DFT results

HF/fluorinated α-Al<sub>2</sub>O<sub>3</sub>(0001), θ(HF) = 4.4 nm⁻², bridging F before adsorption 15.3 nm⁻², 1.37 nm^2 surface supercell
functional: r2SCAN+rVV10
remark: a rebuilt layer, which a real surface needn't reach; from a provisional projection
average H–O ICOHP of added H bonded to 1 O: -9.16 eV
ICOBI_avg (H–O) for added H with 1 H–O bonds: 0.74

hydroxylated monoclinic ZrO2(-111), with 4.5 bridging OH per nm², after adsorbing 3.0 HCl per nm², 1.33 nm² cell
functional: r2SCAN+rVV10
remark: a rebuilt layer, which a real surface needn't reach; from a provisional projection
average H–O ICOHP of added H bonded to 1 O: -8.96 eV
ICOBI_avg (H–O) for added H with 1 H–O bonds: 0.74